DFT results

We ran DFT-PBE on dilead trioxide(010) surface [P2_1/c, #14] (5.8 Å film) and found that its ionization potential is 5.7 eV.
When Li2TaNbO6(010) surface [Amm2, #38] (6.6 Å film) is calculated with DFT-PBEsol, the ionization potential is 7.8 eV.
We ran HSE03 on a neutral H vacancy in a sheet of LiOH (24-atom cell) (remark: doubtful) and found that its ionization potential is 6.5 eV.
We ran DFT-r2SCAN on the (001) facet of geversite (platinum diantimonide) (6.5 Å film) and found that its ionization potential is 4.8 eV.
We ran HSE06@PBE on a neutral Ge vacancy in a sheet of GeSb2Se2Te2 (28-atom cell) (remark: doubtful) and found that its ionization potential is 5.9 eV.
We ran PBE+D3(BJ) on a sheet of WTeSe [C2/m] (1 layer) and found that its ionization potential is 4.8 eV.
We ran PBE+D3 on alpha-quartz silicon(IV) oxide(0001) surface (5.4 Å film) and found that its ionization potential is 8.3 eV. Experiment gives SiO2 (amorphous) an ionisation energy of 9.4 eV.
We ran DFT-r2SCAN on LaSiGeTaO8(100) surface [I-4m2, #119] (10.4 Å film) and found that its ionization potential is 7.1 eV.